First-principles data

According to hybrid DFT (HSE06), a Sc–C defect pair (Sc_Si–C_i) in 4H-SiC [P63mc] (4H polytype, charge 0, spin 1/2, on the quasi-cubic site of Si, about Cs symmetry, nucleus: Sc with 6 C at 2.09 to 2.61 Å, part of the defect, 2.34 Å from the atom with the most spin) has a ∫(ρ↑ − ρ↓) dV over the atom's Voronoi cell of 0.141 electrons, a p-orbital spin population in the atom's PAW sphere of 0.005 electrons and a d contribution to the site's PAW-sphere spin magnetisation of 0.141 electrons.